Simulation summary

Task: estimate the PBEsol on rescaled r²SCAN geometries result for the B_i-H_i defect pair in Mo (#229) (supercell, N_sites = 108) (remark: not checked against measurements; only an order of magnitude, with no vibrational entropy).
Answer: base-10 logarithm of the mass-action constant for pair formation at 100 °C (dilute solution, concentrations per host atom) 1.9 and base-10 logarithm of the mass-action constant for pair formation at 400 °C (dilute solution, concentrations per host atom) 1.4